First-principles data

| Formula | System | Theory | Remark | ΔE_seg at the Ti fracture surface, referenced to the substitutional solute in bulk Mo (< 0 favors segregation) [eV] |
|---|---|---|---|---|
| Ag solute atom at a CSL interface of Mo(110) and Ti(0001) | areal solute density 1/1.05 nm⁻², commensurate 15:14 surface cells, θ = 0.4°, ε(Ti) = 1.4%, -0.6% | r²SCAN | not checked against measurements; an idealized interface, with no sites tried inside the Ti; the partner has distorted; a lower, rearranged form isn't counted; the host has moments that may be an artifact | -2.00 |